Simulation summary

[SevenNet-l3i5 (machine-learned potential)] Sr2Sc2Si2O in I4/mmm (remark: without LO-TO splitting): highest Γ-point phonon frequency = 306 1/cm
[PBEsol] InGa6P5As2 in R3m, -2.25% uniaxial strain along [11-20] (remark: without LO-TO splitting): highest Γ-point phonon frequency = 377 1/cm
[PET-OMAD-S (machine-learned potential)] BMg3N3 in P63/m (remark: without LO-TO splitting): highest Γ-point phonon frequency = 1012 1/cm
[PET-OMAD-S (machine-learned potential)] AlAsIn3Sb3 in P3m1 (remark: without LO-TO splitting): highest Γ-point phonon frequency = 301 1/cm
[MACE-MPA-0 (machine-learned potential)] HfO5W in Amm2 (remark: without LO-TO splitting): highest Γ-point phonon frequency = 833 1/cm
[HSE06] Mg2Zn2S3Te in Amm2, at 1 GPa (remark: without LO-TO splitting): highest Γ-point phonon frequency = 391 1/cm
[MACE-MPA-0 (machine-learned potential)] Au2CuSbSe4 in I-42m (remark: without LO-TO splitting): highest Γ-point phonon frequency = 158 1/cm
[PET-OMat-S (machine-learned potential)] ScGe2 in Cmcm (remark: without LO-TO splitting): highest Γ-point phonon frequency = 260 1/cm
[PBEsol] L12 FePd3, (110)-plane biaxial strain: +1.5% (remark: without LO-TO splitting): highest Γ-point phonon frequency = 228 1/cm
[HSE06] Al3AsGaN3 in P3m1, (0001)-plane biaxial strain: -0.8% (remark: without LO-TO splitting): highest Γ-point phonon frequency = 736 1/cm
[PBEsol] WRu2Ni in P4/mmm (remark: without LO-TO splitting): highest Γ-point phonon frequency = 234 1/cm
[r2SCAN] Si3Sn in P-6m2 (remark: without LO-TO splitting): highest Γ-point phonon frequency = 467 1/cm
[PBEsol] CaRhSi in P4/nmm (remark: without LO-TO splitting): highest Γ-point phonon frequency = 355 1/cm
[r2SCAN] GeO2 in Pna21, +1% strain along [100], no Poisson relaxation (remark: without LO-TO splitting): highest Γ-point phonon frequency = 950 1/cm [experiment: unstrained GeO2 (rutile, P42/mnm): highest zone-centre phonon = 870 cm⁻¹ (B2g Raman)]
[vdW-DF3-opt2] RbCaCO3F in P-6m2 (remark: without LO-TO splitting): highest Γ-point phonon frequency = 1428 1/cm
[HSE12+SOC] Nb3Rh in Pm-3n (remark: without LO-TO splitting): highest Γ-point phonon frequency = 332 1/cm
[PET-OMAD-S (machine-learned potential)] Hf2PdAg3 in P4mm (remark: without LO-TO splitting): highest Γ-point phonon frequency = 168 1/cm
[PBEsol] kesterite Cu2GeS4Zn, under biaxial strain of +3% in the (110) plane, other dimensions fixed (remark: without LO-TO splitting): highest Γ-point phonon frequency = 333 1/cm
[r2SCAN] AgAu3Mg2Y2 in I4mm (remark: without LO-TO splitting): highest Γ-point phonon frequency = 228 1/cm
[r2SCAN] In3Ru in P42/mnm, (110)-plane biaxial strain: +2% (remark: without LO-TO splitting): highest Γ-point phonon frequency = 253 1/cm
[r2SCAN] CdHg4Se4Te in Imm2 (remark: without LO-TO splitting): highest Γ-point phonon frequency = 171 1/cm
[PBEsol] Al3GaS4Se2 in Cm (remark: without LO-TO splitting): highest Γ-point phonon frequency = 485 1/cm
[r2SCAN] Ba2Au in P-3m1, +4.5% shear strain between [11-20] and [0001] (remark: without LO-TO splitting): highest Γ-point phonon frequency = 85 1/cm
[HSE06] Br2ILi in P63/mmc (remark: without LO-TO splitting): highest Γ-point phonon frequency = 253 1/cm